Calculated properties

Ga2AlN3 (No. 44)
functional: PBEsol
formation energy: -0.87 eV per atom

Ba4Mg(CN2)4F2 (No. 82)
functional: HSE06
formation energy: -1.20 eV per atom

Sr7Cu8MnO16 (I-4m2)
functional: r2SCAN+U
formation energy: -1.87 eV per atom

Sc3TlB (No. 221)
functional: r²SCAN
formation energy: -0.44 eV per atom

Cu6Sn5 (C2/c)
functional: r2SCAN+rVV10
formation energy: -0.01 eV per atom
expt.: formation enthalpy = -77.4 kJ/mol (η', 298 K)

Al72PO72N23 (No. 156)
functional: r²SCAN
formation energy: -2.75 eV per atom

Sr15Cu8GaIr8O48 (No. 1)
functional: r2SCAN+U
formation energy: -1.85 eV per atom

Ta2Nb5 (I4/mmm)
functional: r2SCAN+rVV10
formation energy: 0.00 eV per atom

CsK2PdF5 (No. 127)
functional: r2SCAN+rVV10
formation energy: -2.56 eV per atom

Ca4Sb2Te (No. 227)
functional: r2SCAN+rVV10
formation energy: -1.26 eV per atom

Y6NbO12 (No. 148)
functional: r²SCAN
formation energy: -3.61 eV per atom

Cd2TeO5 (P21/c)
functional: r²SCAN
formation energy: -1.25 eV per atom